At the DFT-r2SCAN level, an O vacancy in amorphous Ga-Zn oxide (Ga:Zn = 1:1) (mean over O sites bonded to 3 Zn) (remark: a learned potential made the glass; not checked against measurements) shows a ΔE_site relative to the average oxygen site (charge +2) of -0.42 eV.
According to DFT-r2SCAN, H at an interstitial site in amorphous In-Ga-Zn oxide (In:Ga:Zn = 3:1:1 at. ratio) (O-In1Zn2 sites, averaged) (remark: a learned potential made the glass; not checked against measurements) has a ΔE_site relative to the average oxygen site (charge +1) of -0.40 eV.